Calculated properties

| Formula | Symmetry | Case | Functional | Result | measured |
|---|---|---|---|---|---|
| rhombohedral Sc₄NiPt₃Se₁₄ | R3̄m, #166 | - | PET-OMat-S (machine-learned potential) | ΔHf -0.84 eV per atom | - |
| SnO2 | Fd-3m | (001) surface, 9.0 Å film | GGA-PBEsol | ionization energy 6.39 eV | SnO2 (P42/mnm): ionisation energy 8.6 eV |